{"formula": "a Ge vacancy near the interface of SiO2 on Si0.75Ge0.25(110) strained to Si", "case": "2.9 Å into the Si0.75Ge0.25 from interface 1, at a site bonded to 1 Ge + 3 Si", "xc": "TASK", "remark": "one site in one model; a nearby site is lower; a lower state of another sort isn't counted; not converged with the cell's size; the same calculation in HSE06 missed its lab check", "effective electron correlation energy, U_eff, of the defect in charge state 0 [eV]": 0.78}
{"formula": "C on Si's site near the interface of nitrided SiO2 on the polar faces of 4H-SiC", "case": "1.1 Å into the 4H-SiC from interface 2, the C face, (000-1), of 4H-SiC against nitrided SiO2, at a site bonded to 2 C + 2 N", "xc": "DFT-r2SCAN", "remark": "one site in one model; includes a wider rearrangement of the stack; the same calculation in HSE06 missed its lab check", "effective electron correlation energy, U_eff, of the defect in charge state -1 [eV]": 0.85}
{"formula": "interstitial O near the interface of amorphous SiO2 on amorphous InGaZnO4", "case": "4.7 Å into the amorphous InGaZnO4 from interface 1, bonded to 1 Ga + 1 In + 1 O at charge +2, bonded to 2 Ga + 2 In at charge -2", "xc": "DFT-HSE06", "remark": "one site in one model; the defect moves or rebonds away from this site; its depth differs with its charge; this method missed its lab check", "effective electron correlation energy, U_eff, of the defect in charge state +1 [eV]": -0.31}
{"formula": "interstitial C near the a-Al2O3/a-InGaZn4O7 interface", "case": "2.0 Å into the amorphous Al2O3 from interface 2, bonded to 1 Al + 2 O at charge +2, bonded to 2 Al + 1 O at charge 0", "xc": "DFT-r2SCAN", "remark": "one site in one model; includes a wider rearrangement of the stack; not converged with the cell's size; the same calculation in HSE06 missed its lab check", "effective electron correlation energy, U_eff, of the defect in charge state +1 [eV]": -1.30}
{"formula": "interstitial carbon close to the interface of Al2O3 with the (0001) face of 4H-SiC", "case": "0.7 Å into the amorphous Al2O3 from interface 1, the Si face, (0001), of 4H-SiC against Al2O3, bonded to 1 C + 3 Si at charge +2, bonded to 4 Si at charge -2", "xc": "TASK", "remark": "one site in one model; includes a wider rearrangement of the stack; the defect moves or rebonds away from this site; not converged with the cell's size; the same calculation in HSE06 missed its lab check", "effective electron correlation energy, U_eff, of the defect in charge state -1 [eV]": -0.72}
{"formula": "As vacancy near the HfO2/Ga-terminated GaAs(001) interface", "case": "7.6 Å into the GaAs from interface 1, the upper cation-terminated (001) face of GaAs against HfO2, at a site bonded to 4 Ga", "xc": "DFT-r2SCAN", "remark": "one site in one model; the defect moves or rebonds away from this site; includes a wider rearrangement of the stack; the same calculation in HSE06 missed its lab check", "effective electron correlation energy, U_eff, of the defect in charge state -2 [eV]": -0.43}
{"formula": "H interstitial near the Ge(001) interface with HfO2", "case": "2.3 Å into the Ge from interface 2, the lower (001) face of Ge against HfO2, bonded to 2 Ge at charge +1, bonded to 1 Ge at charge -1", "xc": "TASK", "remark": "one site in one model; its depth differs with its charge; the same calculation in HSE06 missed its lab check", "effective electron correlation energy, U_eff, of the defect in charge state 0 [eV]": -1.86}
{"formula": "Si vacancy near the interface in a ZrO2/SiO2/Si(001) stack", "case": "7.2 Å into the Si from interface 1, the upper (001) face of Si against SiO2, at a site bonded to 4 Si", "xc": "DFT-r2SCAN", "remark": "one site in one model; a nearby site is lower; a lower state of another sort isn't counted; the same calculation in HSE06 missed its lab check", "effective electron correlation energy, U_eff, of the defect in charge state +1 [eV]": 0.38}